a-HfO$_{2}$ with F coverage of 6.7 nm⁻², surface Hf atom (bonded to 5 O and F, and to Cl of the adsorbate; 3.3 Å below the adsorbate-free surface's top heavy atom) beside intact adsorbed AlMe2Cl, adsorbed at a surface density of 0.84 × 10¹⁴ per cm² | PBEsol ΔSCF on r²SCAN+rVV10 geometries (remark: its lab check passed, but had no case like this; one small patch, and a learned potential made the glass; the surface is metastable, as it has a lower form; less sure for a transition metal in a compound) | Hf 4f7/2 core-level shift with respect to the substrate line 0.74 eV